{"compound": "Ba₃Ca₂Si₂N₆", "space_group": "C2/c, No. 15", "system": "N antisite on the Si site (NSi)", "method": "r2SCAN with HSE06 band edges", "transition level above valence band (+1/-1) [eV]": 1.46, "transition level below conduction band (+1/-1) [eV]": 1.18, "transition level above valence band (-1/-2) [eV]": 2.54, "transition level below conduction band (-1/-2) [eV]": 0.09}
{"compound": "ScNiSn", "space_group": "P6̄2m, No. 189", "system": "Mn at infinite dilution", "method": "r2SCAN", "remark": "it replaces Sc", "heat of solution at saturation [eV]": 0.47, "change of volume [Å³ per solute atom]": -4.0, "solute moment [μB]": 4.1}
{"compound": "InAsS₃", "space_group": "Cmc2₁, No. 36", "system": "S antisite on the In site (SIn), at the chemical potential limit most favorable to the defect", "method": "r2SCAN+rVV10 with HSE06 band edges", "remark": "further charges may be stable", "formation energy with Fermi level in mid gap [eV]": 1.09}
{"compound": "PrAl₃(BO₃)₄", "space_group": "C2/c, No. 15", "system": "(001)-oriented surface, outermost layer O, subsurface O and B, from the bulk band edges", "method": "r2SCAN", "remark": "4f levels left out", "electron affinity [eV]": 1.75}
{"compound": "Cu₂ZnSnSe₃S", "space_group": "P1, No. 1", "system": "Sn monovacancy (VSn), at the chemical potential limit most favorable to the defect", "method": "r2SCAN with HSE06 band edges", "remark": "further charges may be stable", "formation energy with Fermi level at valence band top (charge -4) [eV]": 6.78}
{"compound": "alpha-B₆O", "system": "B monovacancy (VB), Wyck. 18h, x/a = 0.16, y/b = 0.84, z/c = 0.14", "method": "r2SCAN with HSE06 band edges", "transition level above valence band (+1/0) [eV]": 0.45, "transition level below conduction band (+1/0) [eV]": 2.36, "transition level above valence band (0/-1) [eV]": 1.47, "transition level below conduction band (0/-1) [eV]": 1.34}
{"compound": "CdₓSn₁₋ₓS (x = 0.938)", "space_group": "P6₃mc, No. 186", "system": "substitutionally disordered alloy", "method": "r2SCAN+rVV10", "mean nearest neighbour distances (Cd–S) [Å]": 2.54, "mean nearest neighbour distances (Sn–S) [Å]": 2.74}
{"compound": "CaSn(AsO₄)₂", "space_group": "C2/m, No. 12", "system": "(001)-oriented surface, outermost layer half a plane of Ca, subsurface O, from the bulk band edges", "method": "r2SCAN", "electron affinity [eV]": 2.48}